We ran HSE06 on diamond-cubic germanium and found that its assured DOS mass m$_{d}$* for electrons from HSE06 is 0.08 mₑ and its smallest HSE06 direct gap between the first and second conduction bands near the band edge (up to 5 eV) is 2.18 eV.